| formula | symmetry | case | functional | energy of formation [eV] |
|---|---|---|---|---|
| orthorhombic AlBiSe3 | Ama2, No. 40 | neutral vacant Se site (Va_{Se}), Se-rich conditions | r2SCAN+rVV10 | 2.65 |
| orthorhombic Ba3Ga2Pt | Pnma, No. 62 | neutral vacant Ga site (Va_{Ga}), Ga-rich conditions | r2SCAN | 0.65 |
| orthorhombic Ir2LiPr2 | Immm, No. 71 | neutral vacant Ir site (Va_{Ir}), Ir-rich conditions | r2SCAN | 1.70 |
| monoclinic Cd2InLiS4 | Cm, No. 8 | neutral vacant S site (Va_{S}), S-rich conditions | HSE06 | 2.25 |